crystal & symmetry & system & theory & result \\
\hline
Rb$_{2}$TiCl$_{4}$Br$_{2}$ & I4/mmm & - & PET-OMat-S+D3(BJ) (machine-learned potential) & E$_{f}$ -1.99 eV atom⁻¹ \\
Heusler MnFe$_{2}$Si & - & (110) plane strained biaxially by +1.6%, remaining dimensions unchanged & DFT-HSE06 & mean density of states in a window of roughly ±0.2 eV centred on E$_{F}$ 0.372 states/eV per atom; electron spin polarization in an energy window around E$_{F}$ -32.82 %; largest on-site spin moment 3.813 Bohr magnetons \\